Calculated properties

formula & space group & theory & remark & net spin moment [μ_B/atom] & experiment \\
\hline
Lu2O2(SeO3) & #14 & HSE06 & - & 0.00 & - \\
RbYTe2 & P63/mmc & r²SCAN+rVV10 & - & 0.00 & - \\
thorium(IV) silicate & #141 & HSE06 & - & 0.00 & - \\
KLaTaMoO6 & #15 & r²SCAN & - & 0.00 & - \\
sodium sulfocyanate & #62 & r²SCAN & - & 0.00 & - \\
ordered K0.5Li0.5AlS2 & #82 & r²SCAN & - & 0.00 & - \\
Fe3Si2Te6 & #163 & r²SCAN & the magnetic order is undecided & 0.36 & - \\
YI3 & P63/mcm & r²SCAN+rVV10 & - & 0.00 & - \\
MnPdSn & #216 & r²SCAN+rVV10 & - & 1.34 & - \\
Lu5Os3Ir8B2 & Amm2 & r²SCAN & - & 0.00 & - \\
TlInCl2 & #2 & r²SCAN+rVV10 & - & 0.00 & - \\
NaAlSi3O8 & #1 & r²SCAN & - & 0.00 & - \\
Ba2ZnF6 & I4/mmm & HSE06 & - & 0.00 & - \\
NiMo2O7 & P63/mmc & r²SCAN+U & the magnetic order is undecided & 0.20 & - \\
lithium nickel dioxide & #12 & r²SCAN+U+rVV10 & - & 0.00 & - \\
Sr2Ru3RhSi4 & #115 & r²SCAN & - & 0.00 & - \\
KCuTiS3 & #63 & r²SCAN & - & 0.00 & - \\
FeIr3 & #221 & PBE & - & 0.00 & - \\
magnesium manganese(III) oxide & #6 & r²SCAN+U & - & 0.00 & MgMn2O4 (phase not stated): saturation moment per atom = 0.029 μB (4.2 K, approximate) \\
MoReB & P4/mbm & r²SCAN & - & 0.00 & - \\
ZrRh2Si2 & #139 & r²SCAN & - & 0.00 & - \\
AuWS2 & P63/mmc & PBE & - & 0.00 & - \\
calcite-type cadmium(II) carbonate & - & PBE & - & 0.00 & - \\
NiMnI2 & R3m & r²SCAN & the magnetic order is undecided & 0.00 & - \\